DFT results

At the HISS level, a Ga DB backed by three N atoms near the interface of SiO₂ with the polar faces of Al₀.₂₅Ga₀.₇₅N (0.6 Å into the Al0.25Ga0.75N from interface 1, the metal face, (0001), of Al0.25Ga0.75N against SiO2, total charge 0, reaction: among the atoms of Ga-H + HF, a step that breaks Ga-H and F-H and forms Al-F and H-H) (remark: one path at one site in one model; a more direct path may be much lower; an end point may not be fully relaxed; not checked against measurements) shows a saddle-point energy measured from the neutral passivated site and a gas-phase HF molecule at infinite separation of -0.54 eV.